Simulation summary

Al4CuAu (space group I422, #97), +1% uniaxial strain along [001] | PBEsol | density of states within about 0.2 eV of the Fermi energy: 0.345 states/eV per atom | energy difference ΔE with respect to the unstrained lattice: 0.766 meV atom⁻¹ | axial stress under uniaxial loading (tensile positive): 1.708 GPa
NbS2 (space group P-3m1) | GFN1-xTB (tight binding) | density of states within about 0.2 eV of the Fermi energy: 1.104 states/eV per atom | Fermi-surface average of v_F: 2.091 10⁵ m/s | G_VRH: 31.58 GPa | Young's modulus E in the Hill approximation: 83.61 GPa | elastic constant C11: 118.6 GPa | elastic constant C12: 39.58 GPa
Ir3TiSi3Ge (space group Pm, #6) | vdW-DF-cx | density of states within about 0.2 eV of the Fermi energy: 0.477 states/eV per atom
Si3Ge2Sn (space group P3m1, #156), -2.4% biaxial strain in the (10-10) plane | LAK | density of states within about 0.2 eV of the Fermi energy: 0.049 states/eV per atom
SnSSe (space group R3m, #160), on the lattice of WSSe | LDA | density of states within about 0.2 eV of the Fermi energy: 0.588 states/eV per atom | Fermi-surface average of v_F: 7.122 10⁵ m/s
Sr2N (space group R-3m), +2.4% uniaxial strain along [0001], other dimensions held | LDA (VWN) | density of states within about 0.2 eV of the Fermi energy: 0.312 states/eV per atom | Fermi-surface average of v_F: 4.781 10⁵ m/s
NiGeAs (space group F-43m) | r2SCAN | density of states within about 0.2 eV of the Fermi energy: 0.537 states/eV per atom | Fermi-surface average of v_F: 6.598 10⁵ m/s
BiTh2N2 (space group I4/mmm, #139) | r2SCAN | density of states within about 0.2 eV of the Fermi energy: 0.160 states/eV per atom